DFT results

At the HSE level, Zn on Si's site in zinc-blende GeSi (F-43m) shows a shortest Zn–Ge separation, defect charge 0 of 2.36 Å, a distance of the Zn atom from the lattice site, charge 0 of 0.04 Å, a shortest Zn–Ge separation, defect charge -1 of 2.37 Å, a distance of the Zn atom from the lattice site, charge -1 of 0.01 Å, a shortest Zn–Ge separation, defect charge -2 of 2.37 Å and a distance of the Zn atom from the lattice site, charge -2 of 0.03 Å.

At the HSE level, Zn_{i} in Ge (germanium) shows a shortest Zn–Ge separation, defect charge +2 of 2.53 Å.